{"formula": "O dangling bond with two Hf back bonds close to the interface of amorphous HfO₂ on monolayer WSe₂", "case": "1.2 Å into the amorphous HfO2 from interface 2, total charge 0, reaction: O-H + H′2 → O-H′ + HH′", "xc": "RPBE", "remark": "one path at one site in one model; an end point may not be fully relaxed; not checked against measurements", "ΔE_IS relative to a lone neutral passivated DB and H₂ gas [eV]": 0.70, "final-state energy relative to the isolated neutral passivated site and gas-phase H₂ [eV]": 0.70}
{"formula": "O dangling bond with two Hf back bonds close to the interface of amorphous HfO₂ on monolayer MoS₂", "case": "1.5 Å into the amorphous HfO2 from interface 2, total charge 0, reaction: O-H + H′2 → O-H′ + HH′", "xc": "HISS", "remark": "one path at one site in one model; may include a change elsewhere in the stack; not checked against measurements", "ΔE_IS relative to a lone neutral passivated DB and H₂ gas [eV]": 0.19, "ΔE_TS relative to a lone neutral passivated DB and H₂ gas [eV]": 2.32, "final-state energy relative to the isolated neutral passivated site and gas-phase H₂ [eV]": 0.47}
{"formula": "three-coordinated Ge defect (2 × Ge, 1 × O neighbors) near the interface of Ge(001) with Al₂O₃", "case": "0.3 Å into the Ge from interface 2, the lower (001) face of Ge against Al2O3, total charge 0, reaction: Ge-H + H′2 → Ge-H′ + HH′", "xc": "HSE", "remark": "one path at one site in one model; not checked against measurements", "ΔE_IS relative to a lone neutral passivated DB and H₂ gas [eV]": 0.36, "final-state energy relative to the isolated neutral passivated site and gas-phase H₂ [eV]": 0.36}
{"formula": "an N dangling bond (backed by three Ga) near the interface of SiO2 on the polar faces of Al0.25Ga0.75N", "case": "1.0 Å into the Al0.25Ga0.75N from interface 2, the N face, (000-1), of Al0.25Ga0.75N against SiO2, total charge 0, reaction: N-H + H′2 → N-H′ + HH′", "xc": "RPBE", "remark": "one path at one site in one model; not checked against measurements", "ΔE_IS relative to a lone neutral passivated DB and H₂ gas [eV]": 0.11, "ΔE_TS relative to a lone neutral passivated DB and H₂ gas [eV]": 3.63, "final-state energy relative to the isolated neutral passivated site and gas-phase H₂ [eV]": 0.11}
{"formula": "N dangling bond (backed by two Si) near the interface of Si₃N₄ on the polar faces of GaN", "case": "2.7 Å into the amorphous Si3N4 from interface 1, the Ga face, (0001), of GaN against Si3N4, total charge 0, reaction: N-H + H′2 → N-H′ + HH′", "xc": "r²SCAN", "remark": "one path at one site in one model; only one step of a longer route, starting from an intermediate; not checked against measurements", "ΔE_IS relative to a lone neutral passivated DB and H₂ gas [eV]": 0.82}